First-principles data

RuTiSr2O6 in No. 225; PBEsol (remark: doubtful: two programs disagree under PBEsol); electronic density of states near the Fermi level (within about 0.4 eV) 0.312 states/eV per atom
AlCuSc2 in No. 123, Zr on the Sc site, Zr doping level: 6.25%; HSE06; electronic density of states near the Fermi level (within about 0.4 eV) 0.493 states/eV per atom
NiRuY2 in No. 225, neutral Y-site vacancy, calculated in a cell of 32 atoms; r2SCAN; electronic density of states near the Fermi level (within about 0.4 eV) 0.586 states/eV per atom
RhGaV6 in No. 200; MS-PBEl; electronic density of states near the Fermi level (within about 0.4 eV) 1.013 states/eV per atom
ZrSnSe4 in P-1; r2SCAN+D3(BJ); electronic density of states near the Fermi level (within about 0.4 eV) 0.239 states/eV per atom; Hill-averaged shear modulus GH 16.07 GPa; polycrystalline Young's modulus (Hill) 41.18 GPa; Poisson's ratio (Hill) 0.281
Al3Co2 in No. 164; optB88-vdW; electronic density of states near the Fermi level (within about 0.4 eV) 0.728 states/eV per atom
TlCoF6 in R-3, Pb substituting for Tl, 1 in 4; PBEsol; electronic density of states near the Fermi level (within about 0.4 eV) 0.461 states/eV per atom; DOS spin polarization near EF -93.73 %; net spin magnetisation per cell 15 μ_B; max. atomic spin moment ms 3.015 μ_B
Ta2NbCN2 in P3m1; r2SCAN+rVV10; electronic density of states near the Fermi level (within about 0.4 eV) 0.405 states/eV per atom
TiZrSi4 in No. 51; r2SCAN+D3(BJ); electronic density of states near the Fermi level (within about 0.4 eV) 0.259 states/eV per atom
Al4CuAu3La2 in No. 115; r2SCAN; electronic density of states near the Fermi level (within about 0.4 eV) 0.504 states/eV per atom
Rh3Ti in No. 194, Fe on the Rh site, 1/18 substitution; PBEsol; electronic density of states near the Fermi level (within about 0.4 eV) 0.907 states/eV per atom; DOS spin polarization near EF -5.04 %; net spin magnetisation per cell 3.024 μ_B; max. atomic spin moment ms 2.610 μ_B
W5Nb11 in No. 221, neutral W-site vacancy (site 2 of 3), calculated in a cell of 32 atoms; r2SCAN; electronic density of states near the Fermi level (within about 0.4 eV) 1.019 states/eV per atom
AlIr3V2 in No. 123, Ge on the Al site, 1/4 substitution; HSE06; electronic density of states near the Fermi level (within about 0.4 eV) 0.549 states/eV per atom
HfPd6In in P4/mmm, neutral In-on-Pd antisite (next to 4 In and 8 Pd), 32-atom cell; r2SCAN+SOC; electronic density of states near the Fermi level (within about 0.4 eV) 0.186 states/eV per atom
Au11PtSr in No. 2, Cu on the Au site (next to 11 Au, 1 Pt and 1 Sr), 1/22 substitution; PBEsol; electronic density of states near the Fermi level (within about 0.4 eV) 0.292 states/eV per atom
MnV2Ti in No. 71, neutral Ti antisite on the vanadium site, calculated in a cell of 36 atoms; LDA; electronic density of states near the Fermi level (within about 0.4 eV) 1.052 states/eV per atom
Ga3Rh2Sr2 in No. 12; SG4; electronic density of states near the Fermi level (within about 0.4 eV) 0.463 states/eV per atom
Co6Ti7 in No. 166, neutral O interstitial, calculated in a cell of 52 atoms; r2SCAN+rVV10; electronic density of states near the Fermi level (within about 0.4 eV) 1.000 states/eV per atom
BaTaRuAs2 in I-4m2; PBEsol; electronic density of states near the Fermi level (within about 0.4 eV) 0.540 states/eV per atom
EuGe2-type BaSi2; r2SCAN; electronic density of states near the Fermi level (within about 0.4 eV) 0.300 states/eV per atom
SrCu2O3 in Cmmm, C substituting for O (6-fold site), 8.33% C; HISS (remark: doubtful: it relaxed to a cell whose proportions differ from the given one's by over 8%); electronic density of states near the Fermi level (within about 0.4 eV) 0.155 states/eV per atom
Ag2Cu3Al8 in Cmmm, neutral Ag-on-Cu antisite (14-fold site), 26-atom cell; HISS; electronic density of states near the Fermi level (within about 0.4 eV) 0.206 states/eV per atom
SnGa6Ag in No. 123; PBEsol+D3(BJ); electronic density of states near the Fermi level (within about 0.4 eV) 0.402 states/eV per atom
CoFe14Si in No. 65; r2SCAN+rVV10; electronic density of states near the Fermi level (within about 0.4 eV) 0.548 states/eV per atom; DOS spin polarization near EF -37.35 %; max. atomic spin moment ms 2.767 μ_B
rutile WO2 in P42/mnm; vdW-DF-C09; electronic density of states near the Fermi level (within about 0.4 eV) 0.312 states/eV per atom
MgCoAs in Pnma; PBEsol; electronic density of states near the Fermi level (within about 0.4 eV) 0.595 states/eV per atom
Co5B2Si in Fmmm, neutral B-on-Co antisite (4-fold site), 32-atom cell; LDA; electronic density of states near the Fermi level (within about 0.4 eV) 1.005 states/eV per atom; DOS spin polarization near EF -4.98 %; net spin magnetisation per cell 1.637 μ_B; max. atomic spin moment ms 0.324 μ_B
Ag6Nb2Ta in No. 166; HSE06; electronic density of states near the Fermi level (within about 0.4 eV) 0.256 states/eV per atom; excess enthalpy over a mechanical mixture of P6/mmm NbAg2 and P6/mmm TaAg2 -0.473 meV/atom
AgCu6 in I4/mmm; LDA; electronic density of states near the Fermi level (within about 0.4 eV) 0.284 states/eV per atom
AlCuAu in No. 40; r2SCAN+SOC (remark: doubtful); electronic density of states near the Fermi level (within about 0.4 eV) 0.246 states/eV per atom
D024 Pt3Ti in No. 194, Fe on the Ti site (site 2 of 2), 1/8 substitution; r2SCAN+rVV10; electronic density of states near the Fermi level (within about 0.4 eV) 0.502 states/eV per atom; DOS spin polarization near EF -14.98 %; net spin magnetisation per cell 5.076 μ_B; max. atomic spin moment ms 3.648 μ_B
D019 SnFe3, Cd on the Fe site, 1/18 substitution; r2SCAN; electronic density of states near the Fermi level (within about 0.4 eV) 0.537 states/eV per atom; DOS spin polarization near EF -35.42 %; net spin magnetisation per cell 45.85 μ_B; max. atomic spin moment ms 2.850 μ_B